With r²SCAN, we obtain for a Si DB backed by three Si atoms near the Si(001)/SiO₂ interface, interface model 3 (0.8 Å into the Si from interface 2, total charge 0, reaction: Si• + HF → Si-F + H) (remark: one path at one site in one model; the released atom ends up bonded, not free; not checked against measurements) an initial-state energy relative to the isolated neutral dangling bond and gas-phase HF of -0.13 eV and an E_TS relative to neutral DB + HF(g) of 0.91 eV.